First-principles data

compound  symmetry  functional  remark  formation energy referenced to the P6/mmm phases of LaC8 and LaB8 [meV per atom]
hexagonal LaB2C6  P6/mmm  WC  doubtful: the cell and its end members may not have kept one structure  -285.8